Simulation summary

Task: estimate the r²SCAN+rVV10 result for ZnY5Te4 (I4/m).
Answer: C16 17.2 GPa